Calculations on tetragonal Al4IrNi8PtTi2 (space group P4/mmm) with DFT (r2SCAN) yield a magnetization M of 0.00 μB per atom.